Q: What does HSE06 give for CoPd5 (P-62m) (+2.25% biaxial strain in the (10-10) plane, other dimensions held) (remark: doubtful: the cells may be in different spin or electronic states, so their differences needn't come from the stated change)?
A: The density of states within about 0.2 eV of the Fermi level is 0.539 states/eV per atom, the spin polarisation near the Fermi level is -59.30 %, the largest spin moment on one atom is 2.698 μB, the energy relative to the unstrained cell is -53.06 meV/atom and the mean in-plane stress, positive in tension is 5.846 GPa.

Task: estimate the r²SCAN result for Si5CGe4 (No. 119) (under +1.2% shear between [110] and [001]).
Answer: density of states within about 0.2 eV of the Fermi level 0.028 states/eV per atom, energy relative to the unstrained cell 0.701 meV/atom and shear stress 1.001 GPa

Q: What does HISS give for BaCaLaNbO6 (I-4)?
A: The computed band gap is 5.74 eV.

Task: estimate the HSE06 result for La2MgZnN (No. 123).
Answer: elastic constant C33 108.2 GPa, elastic constant C44 50.62 GPa, highest zone-centre vibration of the computed cell 509.6 cm⁻¹, Poisson's ratio (Hill average) 0.231, longitudinal speed of sound in a polycrystal 4.811 km/s and transverse speed of sound in a polycrystal 2.844 km/s